[r²SCAN on r²SCAN+rVV10 geometries] chlorine-terminated silicon (111) with one chlorine atom on each outermost silicon atom, surface Cl atom (bonded to In of the adsorbate; 2.9 Å above the adsorbate-free surface's top heavy atom) beside reacted InMe3 (split into C2H6ClIn (with Cl from the slab, with no bond to the surface) and CH3 (on Si)), at a coverage of 0.87/nm² (remark: other products may be lower): Bader effective charge of chlorine in the ground state = -0.66 e, Bader charge of Cl with the core hole (hole charge included) = 0.07 e
[rev-vdW-DF2] substitutional Rh at the Mo site 3.1 Å below the Si-terminated (112) surface of tetragonal MoSi₂ (remark: this method missed its lab check on pure metals): Rh-for-Mo substitution energy vs. solid rhodium and molybdenum = 0.19 eV, segregation energy E_seg with respect to the same type of site at a depth of 5.0 Å (negative if this site is favoured) = -0.27 eV